First-principles data

Calculations on N$_3$S$_3$Cl$_3$ [No. 11] (scheme: MBD, parts: molecules) with HSE06 without dispersion (on r2SCAN+D3's structures) yield a lattice energy in HSE06 without a dispersion term of -3.5 kJ/mol.